[r²SCAN] interfacial Ta in the Rh(111)/Si₃N₄(0001) coincidence interface (beta polymorph of Si₃N₄), solute in place of Rh, 0.8 Å away from the interface plane, areal density one solute per 1.56 nm², 25:3 cell matching, rotation angle 30°, Si₃N₄ in-plane strains of 2% and 2% (remark: not checked against measurements; an idealized interface, with no sites tried inside the Si3N4): E_seg vs. substitutional solute in bulk Rh (E_seg < 0: segregation favored) = -0.39 eV
[r²SCAN] amorphous gallium-zinc oxide (1:2 Ga:Zn), O atom (bonded to 1 Ga and 3 Zn; 3.43 Å from the defect) at interstitial H (charge -1; as H on metal; nearest metals Zn at 1.6 Å, Ga at 2.9 Å, Zn at 3.0 Å, Zn at 3.2 Å and Ga at 3.4 Å) (remark: such values missed their lab check; a learned potential made the glass; usually not the lowest form at this charge): ¹⁷O quadrupole coupling constant (C_Q) = 2.96 MHz, electric-field-gradient (EFG) asymmetry η = 0.40